At the rev-vdW-DF2 level, the reaction Ru(chd)(CO)3* → Ru(cyclo[CH2CHCHCHCHCH])(CO)3* + H* on Al-terminated RuAl(100) precovered with 6.2 CH3 per nm² (1.61 nm² cell, chd: 1,3-cyclohexadiene) (remark: the barrier may be too high, as the path starts above the reactants' lowest state) shows a transition-state C–H bond length for the bond being broken of 1.51 angstrom, a magnitude of the imaginary vibrational wavenumber at the saddle point, slab kept rigid of 1144 cm^-1, a net adsorbate charge at the transition state from Bader analysis of -2.02 e and a ZPVE correction to the forward barrier height of -0.22 eV.
According to rev-vdW-DF2, the reaction Ti(N(CH3)2)2Cl2* → Ti(CH3NCH2)(N(CH3)2)Cl2* + H* on Al-terminated γ-TiAl(110) precovered with 6.6 H per nm² (slab area 1.37 × 10⁻¹⁴ cm² per cell) (remark: the layer has a lower arrangement that the search missed; counts from the reactant's rearranged layer; the top may be too high, as its layer is in a higher form than the reactant's) has a transition-state C–H bond length for the bond being broken of 2.38 angstrom, a magnitude of the imaginary vibrational wavenumber at the saddle point, slab kept rigid of 378 cm^-1, a net adsorbate charge at the transition state from Bader analysis of -2.14 e and a ZPVE correction to the forward barrier height of -0.20 eV.